Pb2TiNbSe6 (space group P-3m1) was studied in r²SCAN, where its calculated electronic band gap equals 0.00 eV.

Within PW91, CuBiPCl (space group Pmn21) is found to have a calculated electronic band gap of 0.71 eV.

Within EAM (force field), PtPdNi4 (space group R-3m) is found to have a C11 of 249.8 GPa, a C12 of 126.8 GPa, a C13 of 17.94 GPa, a C33 of 320.7 GPa and a C44 of -35.09 GPa.

Sr2ScTaO6 (space group C2/m) was studied in SevenNet-0+D3(BJ) (machine-learned potential), where its minimum optical phonon frequency ω_min at the Γ point (imaginary modes negative) equals 52.74 cm-1.